Computed values

## kesterite copper zinc tin sulfide, Cr_Zn defect, 1 out of 4
DFT-r2SCAN results
cell spin magnetic moment: 4 μ_B
maximum site-projected spin moment: 3.510 μ_B

## Sc₇CoCl₁₂ (R3̄, no. 148), neutral Clᵢ defect, 40 atoms per supercell
DFT (LDA) results
remark: doubtful: the moment doesn't fit the electron count, so bands are partly filled on this k-mesh
cell spin magnetic moment: 0.691 μ_B
maximum site-projected spin moment: 0.107 μ_B

## LuHCl, C_H defect in a sheet, 1 out of 8
r2SCAN+rVV10 results
cell spin magnetic moment: 1 μ_B
maximum site-projected spin moment: 0.201 μ_B

## ordered PbSe₀.₇₅Te₀.₂₅ (P4/mmm, no. 123), Bi_Te defect, 1 out of 4
DFT-PBEsol results
remark: doubtful: the moment doesn't fit the electron count, so bands are partly filled on this k-mesh
cell spin magnetic moment: 0.555 μ_B
maximum site-projected spin moment: 0.090 μ_B

## GdCu₄In (F4̄3m, no. 216), Ca_Gd defect, 1 out of 4
DFT-r2SCAN results
remark: doubtful
cell spin magnetic moment: 22.15 μ_B
maximum site-projected spin moment: 6.839 μ_B

## molybdenum oxytrichloride (MoOCl₃) (C2, no. 5), neutral V_Cl defect (site 1 of 3), 30 atoms per supercell
r2SCAN+rVV10 results
cell spin magnetic moment: 7 μ_B

## alpha-cobalt (P6₃/mmc, no. 194), Be_Co defect, 1 out of 36
r2SCAN+rVV10 results
remark: doubtful
cell spin magnetic moment: 60.45 μ_B

## TlSnBr₃ (R3c, no. 161), Hg_Tl defect, 1 out of 6
DFT-PBEsol results
remark: doubtful: the moment doesn't fit the electron count, so bands are partly filled on this k-mesh
cell spin magnetic moment: 0.542 μ_B
maximum site-projected spin moment: 0.069 μ_B

## thortveitite (scandium disilicate), Pd_Sc defect, 16.7% Pd doping
DFT-r2SCAN results
cell spin magnetic moment: 1 μ_B
maximum site-projected spin moment: 0.647 μ_B

## GaBP₂ (P4̄m2, no. 115), neutral Hᵢ defect, 32 atoms per supercell
TASK results
cell spin magnetic moment: 1 μ_B
maximum site-projected spin moment: 0.305 μ_B

## K2MnCl6 (Fm-3m), F substituting for Cl, 1 in 24
DFT-PBEsol results
cell spin magnetic moment: 12 μ_B

## Sn6GeSi5 (P3m1), neutral Sn vacancy (site 3 of 6), 36-atom cell
r2SCAN0 results
remark: doubtful
cell spin magnetic moment: 2 μ_B

## FeGaAl (I4mm, no. 107), neutral Fe_Ga defect, 27 atoms per supercell
PBEsol+SOC results
remark: doubtful: the moment doesn't fit the electron count, so bands are partly filled on this k-mesh
cell spin magnetic moment: 5.294 μ_B
maximum site-projected spin moment: 2.707 μ_B
maximum on-site orbital magnetic moment (absolute value): 0.055 μ_B

## sodium hexafluorogallate (Na₃GaF₆) (R3̄, no. 148), Ge_Ga defect, 1 out of 4
BEEF-vdW results
cell spin magnetic moment: 1 μ_B
maximum site-projected spin moment: 0.371 μ_B

## lutetium pyrosilicate (Lu₂Si₂O₇) (C2/m, no. 12), Re_Si defect, 1 out of 6
DFT-PBEsol results
cell spin magnetic moment: 1 μ_B

## ordered Mg₀.₆₂₅Zn₀.₃₇₅Se (Cmm2, no. 35), Bi_Zn defect (site 2 of 2), 1 out of 6
WC results
cell spin magnetic moment: 1 μ_B
maximum site-projected spin moment: 0.534 μ_B

## AgHg₂AlTe₄ (I4̄2m, no. 121), Au_Hg defect, 1 out of 8
r2SCAN+D4 results
remark: doubtful
cell spin magnetic moment: 0.250 μ_B
maximum site-projected spin moment: 0.037 μ_B

## ordered Y₃Ta₀.₅Nb₀.₅O₇ (C2/m, no. 12), neutral V_O defect (site 4 of 5), 44 atoms per supercell
DFT-r2SCAN results
remark: doubtful: two programs disagree under PBEsol
cell spin magnetic moment: 2 μ_B

## NaN3 (R-3m), neutral Na vacancy, 32-atom cell
DFT-r2SCAN results
cell spin magnetic moment: 1 μ_B
maximum site-projected spin moment: 0.044 μ_B

## zinc(II) oxide (ZnO) (P3m1, no. 156), Ag_Zn defect (site 6 of 6), 5.56% Ag doping
DFT-PBEsol results
remark: doubtful
cell spin magnetic moment: 0.339 μ_B
maximum site-projected spin moment: 0.085 μ_B

## CsOsNO₃ (Pnma, no. 62), F_O defect (3-fold site), 1 out of 12
r2SCAN+D3(BJ)-ATM results
cell spin magnetic moment: 1 μ_B
maximum site-projected spin moment: 0.306 μ_B

## nickel(II) oxide (NiO) (R3̄m, no. 166), Nb_Ni defect, 1 out of 26
AK13 results
remark: doubtful
cell spin magnetic moment: 0.039 μ_B
maximum site-projected spin moment: 1.519 μ_B

## ZrSnPtS6 (P3m1), Sb substituting for S (site 2 of 6), 1 in 24
r2SCAN+D3(BJ)-ATM results
remark: doubtful
cell spin magnetic moment: 0.375 μ_B
maximum site-projected spin moment: 0.137 μ_B

## 2H-tungsten telluride, As_W defect, 1 out of 8
DFT-PBEsol results
remark: doubtful
cell spin magnetic moment: 0.197 μ_B
maximum site-projected spin moment: 0.074 μ_B

## barium diselenite (BaSe₂O₅) (C2/c, no. 15), neutral Cuᵢ defect, 32 atoms per supercell
r2SCAN+D3(BJ) results
cell spin magnetic moment: 1 μ_B

## YAlGeO5 (Pbam), In substituting for Ge, 1 in 4
DFT-r2SCAN results
cell spin magnetic moment: 1 μ_B
maximum site-projected spin moment: 0.159 μ_B

## ordered Hf₀.₅Ti₀.₅S₂ (P2₁/m, no. 11), neutral V_S defect (next to 3 Ti), 36 atoms per supercell
rVV10 results
remark: doubtful: the moment doesn't fit the electron count, so bands are partly filled on this k-mesh
cell spin magnetic moment: 1.888 μ_B
maximum site-projected spin moment: 0.440 μ_B

## ordered CdS₀.₆Te₀.₄ (Cm, no. 8), P_S defect (site 2 of 3), 1 out of 9
DFT-HSE06 results
remark: doubtful: the k-mesh, or the interpolation on it, may be too coarse
cell spin magnetic moment: 0.000 μ_B

## ordered In₀.₅Ga₀.₅N (Cc, no. 9), neutral V_Ga defect (site 2 of 2), 32 atoms per supercell
DFT-r2SCAN results
cell spin magnetic moment: 3 μ_B
maximum site-projected spin moment: 0.646 μ_B

## cubic inverse perovskite Ca₃GeO, Sc_Ca defect, 1 out of 24
rSCAN results
remark: doubtful
cell spin magnetic moment: 0.249 μ_B
maximum site-projected spin moment: 0.117 μ_B

## KCaCl3 (Cmcm), Na substituting for Ca, 1 in 6
DFT-HSE06 results
cell spin magnetic moment: 1 μ_B
maximum site-projected spin moment: 0.157 μ_B

## nickel monoaluminide (NiAl) (P3̄m1, no. 164), neutral Al_Ni defect (next to 3 Al and 9 Ni), 54 atoms per supercell
TASK results
remark: doubtful
cell spin magnetic moment: 9.188 μ_B